r2SCAN+U run on LuNiO₃ perovskite (P2₁/c, No. 14) (remark: may be too low, without LO-TO splitting) finished: highest phonon frequency = 608 cm-1
r2SCAN run on F3 In2 (C2/m, No. 12) finished: highest phonon frequency = 470 cm-1, highest longitudinal phonon frequency at gamma = 419 cm-1, mean phonon frequency = 182 cm-1, Debye temperature of the mean phonon frequency = 350 K, widest phonon gap = 0 cm-1, zero point energy = 33.9 meV/atom
r2SCAN+U run on Ni1 O8 V3 Zn2 (C2, No. 5) finished: highest phonon frequency = 717 cm-1, highest longitudinal phonon frequency at gamma = 697 cm-1, mean phonon frequency = 365 cm-1, Debye temperature of the mean phonon frequency = 700 K, widest phonon gap = 0 cm-1, zero point energy = 67.9 meV/atom
r2SCAN run on Bi1 F6 Sc1 (R3̄, No. 148) finished: highest phonon frequency = 606 cm-1, highest longitudinal phonon frequency at gamma = 591 cm-1, mean phonon frequency = 227 cm-1, Debye temperature of the mean phonon frequency = 435 K, widest phonon gap = 71 cm-1, zero point energy = 42.2 meV/atom
r2SCAN+rVV10 run on Mg5 S1 Te4 (I4̄m2, No. 119) finished: highest phonon frequency = 338 cm-1, highest longitudinal phonon frequency at gamma = 336 cm-1, mean phonon frequency = 175 cm-1, Debye temperature of the mean phonon frequency = 336 K, widest phonon gap = 31 cm-1, zero point energy = 32.6 meV/atom
r2SCAN run on Cu2 F11 Sr1 (I4/mcm, No. 140) (remark: has imaginary modes; may be too low, without LO-TO splitting) finished: highest phonon frequency = 728 cm-1
r2SCAN run on Cu2 Ge1 K2 S4 (P2/c, No. 13) finished: highest phonon frequency = 397 cm-1, highest longitudinal phonon frequency at gamma = 397 cm-1, mean phonon frequency = 170 cm-1, Debye temperature of the mean phonon frequency = 326 K, widest phonon gap = 53 cm-1, zero point energy = 31.6 meV/atom
r2SCAN run on Mg1 Na2 Sn1 (P6₃/mmc, No. 194) finished: highest phonon frequency = 256 cm-1, highest longitudinal phonon frequency at gamma = 254 cm-1, mean phonon frequency = 138 cm-1, Debye temperature of the mean phonon frequency = 265 K, widest phonon gap = 47 cm-1, zero point energy = 25.7 meV/atom
r2SCAN run on Ba1 O2 Zn1 (Cmcm, No. 63) finished: highest phonon frequency = 661 cm-1, highest longitudinal phonon frequency at gamma = 661 cm-1, mean phonon frequency = 245 cm-1, Debye temperature of the mean phonon frequency = 470 K, widest phonon gap = 0 cm-1, zero point energy = 45.6 meV/atom
r2SCAN run on Ba1 Cu1 O4 (P1̄, No. 2) finished: highest phonon frequency = 1182 cm-1, mean phonon frequency = 332 cm-1, Debye temperature of the mean phonon frequency = 636 K, widest phonon gap = 440 cm-1, zero point energy = 61.7 meV/atom, isochoric specific heat at 298 K = 0.446 J/(g K)
r2SCAN run on Cu1 In1 S4 Y2 (Cmcm, No. 63) finished: highest phonon frequency = 341 cm-1, highest longitudinal phonon frequency at gamma = 341 cm-1, mean phonon frequency = 169 cm-1, Debye temperature of the mean phonon frequency = 324 K, widest phonon gap = 23 cm-1, zero point energy = 31.4 meV/atom
r2SCAN+rVV10 run on Cu1 K2 P1 (Cmcm, No. 63) finished: highest phonon frequency = 375 cm-1, highest longitudinal phonon frequency at gamma = 375 cm-1, mean phonon frequency = 146 cm-1, Debye temperature of the mean phonon frequency = 280 K, widest phonon gap = 49 cm-1, zero point energy = 27.2 meV/atom
r2SCAN run on La6 O12 Rh1 (R3̄, No. 148) finished: highest phonon frequency = 616 cm-1, mean phonon frequency = 278 cm-1, Debye temperature of the mean phonon frequency = 532 K, widest phonon gap = 17 cm-1, zero point energy = 51.6 meV/atom, isochoric specific heat at 298 K = 0.354 J/(g K)
r2SCAN run on CaTiF6 (Fm-3m) (remark: has imaginary modes) finished: highest phonon frequency = 703 cm-1, highest longitudinal phonon frequency at gamma = 703 cm-1
r2SCAN run on As1 Cu1 Mg1 (P4/nmm, No. 129) (remark: may be too low, without LO-TO splitting) finished: highest phonon frequency = 293 cm-1
r2SCAN+U run on B3 La1 Ni1 O7 (Cmme, No. 67) finished: highest phonon frequency = 1343 cm-1, highest longitudinal phonon frequency at gamma = 1329 cm-1, mean phonon frequency = 566 cm-1, Debye temperature of the mean phonon frequency = 1085 K, widest phonon gap = 0 cm-1, zero point energy = 105.2 meV/atom